Calculated properties

Calculations on the [V(C2H5O7P2)(OH)(H2O)3]⁻ anion in water (octahedral, triplet, ligand bound by 2 phosphoryl O, protonated at alcohol O and phosphoryl O; ligand, in any protonation state: 1-hydroxyethane-1,1-diphosphonate) with B3LYP-D4/C-PCM with 12 explicit outer waters yield a mean bond length from V to the ligand's phosphoryl O of 2.018 Å, a mean bond length from V to hydroxide of 1.899 Å, a mean bond length from V to water of 2.092 Å, a number of hydrogen bonds donated to the outer waters of 6 and a number of hydrogen bonds accepted from the outer waters of 9.